DFT results

| Compound | Space group | Theory | Result |
|---|---|---|---|
| Sc2Nb2C3 | C2/m | r2SCAN meta-GGA | states at the Fermi level per eV per atom of its element (Sc 3d) 0.56; states at the Fermi level per eV per atom of its element (Nb 4d) 0.77; states at the Fermi level per eV per atom of its element (C 2p) 0.13 |
| NiRh4Cu | P4/mmm | r2SCAN meta-GGA | states at the Fermi level per eV per atom of its element (Ni 3d) 0.97; states at the Fermi level per eV per atom of its element (Rh 4d) 1.51; states at the Fermi level per eV per atom of its element (Cu 3d) 0.38 |
| CaMgGa3 | Cmcm | r2SCAN meta-GGA | states at the Fermi level per eV per atom of its element (Ca 3d) 0.38; states at the Fermi level per eV per atom of its element (Ga 4s) 0.020; states at the Fermi level per eV per atom of its element (Ga 4p) 0.45 |
| La2Y2Rh3 | I2_13 | r2SCAN meta-GGA | states at the Fermi level per eV per atom of its element (La 5d) 0.53; states at the Fermi level per eV per atom of its element (La 4f) 0.080; states at the Fermi level per eV per atom of its element (Y 4d) 0.60; states at the Fermi level per eV per atom of its element (Rh 4d) 0.19 |